amorphous form of InGaZnO4, In atom (with a share of the trapped electrons; neighbours O at 2.14, 2.19 and 2.25 Å; nearest metal In at 2.97 Å; 1.51 Å from the defect) at an O vacancy (charge 0; the missing O was bonded to 3 In and 1 Ga; nearest metals In at 1.5 Å, In at 2.1 Å, Ga at 2.5 Å, In at 2.8 Å and Ga at 3.5 Å)
functional: HSE06 on r²SCAN geometries
remark: such values missed their lab check, which had only other elements; a learned potential made the glass
nuclear quadrupole interaction constant C_Q(¹¹⁵In): -318 MHz
quadrupolar asymmetry parameter ηQ: 0.49